Simulation summary

Within PBE0-D3(BJ), the gas-phase reaction MnCp(CO)2(CNMe) → MnCp(CO)2 + CNMe (CNMe: methyl isocyanide) is found to have a R(Mn-C_LG) in the reactant, LG = leaving group of 1.827 Å, a total Wiberg-Mayer bond index to the leaving ligand of 0.85, a reciprocal of the compliance constant of the bond that breaks of 278 N/m, a sum of Bader atomic charges over the leaving ligand in the reactant of -0.08 e and a D_e (frozen fragment geometries) of 243 kJ mol⁻¹.
the gas-phase reaction MnCp(CO)2(thf) → MnCp(CO)(thf) + CO (thf: tetrahydrofuran) was studied in PBE0-D3(BJ), where its R(Mn-C_LG) in the reactant, LG = leaving group equals 1.763 Å, its total Wiberg-Mayer bond index to the leaving ligand equals 1.12, its reciprocal of the compliance constant of the bond that breaks equals 336 N/m, its sum of Bader atomic charges over the leaving ligand in the reactant equals -0.34 e and its D_e (frozen fragment geometries) equals 268 kJ mol⁻¹.
the gas-phase reaction MnCp(CO)2(PH3) → MnCp(CO)(PH3) + CO was studied in PBE0-D3(BJ), where its R(Mn-C_LG) in the reactant, LG = leaving group equals 1.764 Å, its total Wiberg-Mayer bond index to the leaving ligand equals 1.08, its reciprocal of the compliance constant of the bond that breaks equals 350 N/m, its sum of Bader atomic charges over the leaving ligand in the reactant equals -0.31 e and its D_e (frozen fragment geometries) equals 245 kJ mol⁻¹.